| Compound | Space group | Functional | Resistivity times mean free path along worst axis [×10⁻¹⁶ Ω m²] |
|---|---|---|---|
| YMg2Au4Al | R-3m | DFT-r2SCAN | 13.5 |